Computed values

- MnNi7 (space group Fm-3m), (001) biaxial strain, ε = -0.75%: r²SCAN lowest ω_opt(Γ) (< 0 if imaginary) 139.6 cm^-1
- Li2CdSnS4 (space group I-42m): PBEsol+D3(BJ) lowest ω_opt(Γ) (< 0 if imaginary) 68.98 cm^-1
- AgHS (space group Aem2), (100) biaxial strain, ε = -0.75%: PET-OMat-S+D3(BJ) (machine-learned potential) lowest ω_opt(Γ) (< 0 if imaginary) 40.80 cm^-1
- B2NP (space group P3m1): r²SCAN lowest ω_opt(Γ) (< 0 if imaginary) 286.5 cm^-1, Tr(κ_L)/3 at 300 K 38.17 W/m·K, κ_L (⊥ c, 300 K) 33.26 W/m·K, c-axis component of the lattice thermal conductivity tensor at 300 K 47.99 W/m·K, isotopically pure lattice thermal conductivity κ_pure at 300 K, averaged over x, y and z 39.46 W/m·K
- AsClSe (space group P3m1), (0001) biaxial strain, ε = -1.5%: r2SCAN+D3(BJ) lowest ω_opt(Γ) (< 0 if imaginary) 100.5 cm^-1
- Hf2In3Mg6Zr (space group C2/m), P = 4 GPa: PBEsol lowest ω_opt(Γ) (< 0 if imaginary) 80.15 cm^-1
- CuMg3Zn2 (space group Amm2): r²SCAN lowest ω_opt(Γ) (< 0 if imaginary) 69.22 cm^-1
- Sn3GeO8 (space group P-4m2), -1% biaxial strain in the (110) plane: r2SCAN+D3(BJ)-ATM lowest ω_opt(Γ) (< 0 if imaginary) 50.90 cm^-1, ε_∞ (isotropic average) 3.758, directionally averaged long-wavelength refractive index 1.939